## dissociation of adsorbed N$_{2}$H$_{4}$ into adsorbed NH$_{2}$NH and H on Ru(10$\bar{1}$5) at an EtCp precoverage of 1.8 nm⁻², slab cell with a surface area of 1.69 nm²
optB88-vdW//rev-vdW-DF2 results
remark: the same calculation in rev-vdW-DF2 missed its lab check on clean surfaces' barriers; any barrier to entering the layer is left out
transition-state energy referenced to the vapour-phase reactant: -0.81 eV

## loss of one O atom from adsorbed MoO$_{2}$Cl$_{2}$ to the Mo(321) surface, leaving MoOCl$_{2}$* and O*, at a CH$_{3}$ precoverage of 7.2 per nm², slab cell with a surface area of 1.11 nm²
RPBE//rev-vdW-DF2 results
remark: the saddle has no imaginary mode on a rigid slab; the layer rearranges into a higher form than its reference, and a lower one may exist; the search may have missed a lower arrangement of the layer
transition-state energy referenced to the vapour-phase reactant: -0.54 eV
difference in gas-referenced transition-state energy between the covered and clean surfaces (covered − clean): 3.31 eV

## reaction Rh(EtCp)(chd)* → Rh(chd)* + (EtCp)* on Rh(211) precovered with 11.2 H per nm², 1.78 nm² cell, chd: 1,3-cyclohexadiene
RPBE//rev-vdW-DF2 results
remark: the saddle has no imaginary mode on a rigid slab; an earlier saddle may be higher
transition-state energy referenced to the vapour-phase reactant: 0.69 eV

## the reaction HI* → H* + I* on Ir(111) precovered with 13.6 F per nm², 1.03 nm² cell
r²SCAN+rVV10//rev-vdW-DF2 results
remark: the same calculation in rev-vdW-DF2 missed its lab check on clean surfaces' barriers; any barrier to entering the layer is left out
transition-state energy referenced to the vapour-phase reactant: -1.52 eV